First-principles data

We ran PBEsol ΔSCF on r2SCAN+rVV10 geometries on a Br atom (bonded to Hf of the surface) of reacted HBr (split into Br (on Hf) and H (on O)) on a-HfO2 with F coverage of 6.7 nm⁻² (coverage 0.84 per nm²) (remark: its lab check passed, but had no case like this; one small patch, and a learned potential made the glass; the surface is metastable, as it has a lower form; other products may be lower) and found that its Br 3d5/2 BE (vs. E_vac of the adsorbate-free surface, one-point calibration to experiment) is 73.65 eV.
When a Br atom (bonded to Al of the surface; accepting an H bond from O) of reacted HBr (split into Br (on Al) and H (on O)) on hydroxylated (0001) surface of α-Al2O3 with OH coverages of 5.1 nm⁻² (terminal) and 5.1 nm⁻² (bridging) (coverage 0.73 per nm²) is calculated with HSE06 ΔSCF on r2SCAN+rVV10 geometries (remark: its lab check passed, but had no case like this; other products may be lower), the Br 3d5/2 BE (vs. E_vac of the adsorbate-free surface, one-point calibration to experiment) is 74.67 eV.